Simulation summary

r²SCAN+rVV10 gives C₄H₈CuN₄O₈ in No. 15 a bulk modulus of 29 GPa.

r2SCAN gives Ta₂CrB₆ in No. 191 a quadrupole coupling size (Cr) of 11.1 MHz and a highest NQR line (Cr) of 5.53 MHz.

r²SCAN+U+rVV10 predicts that MoO(OH) in P21/m has a field gradient Vzz (Mo) of 4.28 ×10²¹ V/m², a field gradient's asymmetry (Mo) of 0.41, a quadrupole coupling size (Mo) of 2.27 MHz, a highest NQR line (Mo) of 0.662 MHz, a field gradient Vzz (H) of 1.65 ×10²¹ V/m² and a field gradient's asymmetry (H) of 0.01.

r²SCAN+rVV10 gives Hg₃ZrSe₂Cl₆ in No. 14 an energy of formation of -1.3 eV per atom.

r²SCAN+rVV10 predicts that Ru₂OBr₈ in No. 12 has a hole mass (at 14° from the normal to the bc plane) of 0.52 m_e, a hole mass (at 14° from c) of 1.1 m_e and a hole mass (along b) of 32 m_e.

r2SCAN predicts that Er₂FeSi₂ in No. 12 (remark: metallic, and in good metals electrons carry most of the heat) has a bulk over shear modulus of 1.38, a longitudinal sound speed of 4.98 km/s, a transverse sound speed of 3.02 km/s, a mean sound speed of 3.34 km/s, a Debye temperature of 375 K and a minimum lattice thermal conductivity of 0.87 W/(m K).

r²SCAN+U predicts that CuGaCrO₄ in No. 91 has a net moment of 0.3 μB per atom.

r²SCAN+U gives Tl2Cu(SO4)2·6H2O in P21/c a site moments (Cu) of 0.78 μB.

r2SCAN gives the 151Eu Mössbauer spectrum of Eu₃Pd₄As₄ in No. 47 a mean isomer shift against EuF3 of -9.5 mm/s.

r2SCAN predicts that U₂Co₂Sn in No. 127 has a site moments (U) of 1.85 μB, a site moments (Co) of -0.93 μB and a site moments (Sn) of -0.03 μB.

r²SCAN+rVV10 predicts that BaPd₂InSb in No. 129 has a volume of 24 Å³ per atom.

r2SCAN gives LaFeSi₂ in No. 166 a mean Bader basin volume (La) of 22.7 Å³, a mean Bader basin volume (Fe) of 15.3 Å³ and a mean Bader basin volume (Si) of 18.3 Å³.

r²SCAN+rVV10 gives C₉H₁₁FN₆O₂ in No. 2 an electrons per atom (filled shells, N 2p) of 3.8, a band centre from the valence band top (filled shells, N 2p) of -5.12 eV, an electrons per atom (filled shells, F 2p) of 5.2 and a band centre from the valence band top (filled shells, F 2p) of -6.44 eV.

r2SCAN predicts that ThAl in No. 63 has a states at the Fermi level per eV per atom of its element (Th 6d) of 0.79, a states at the Fermi level per eV per atom of its element (Th 5f) of 0.15 and a states at the Fermi level per eV per atom of its element (Al 3p) of 0.20.

r2SCAN gives Ta₂VMo in No. 225 a reflectance (450 nm) of 50 %, a reflectance (550 nm) of 49 %, a reflectance (633 nm) of 49 % and a reflectance (650 nm) of 49 %.

r2SCAN gives Sc₆NpO₁₂ in No. 148 a magnetisation of 0.052 T.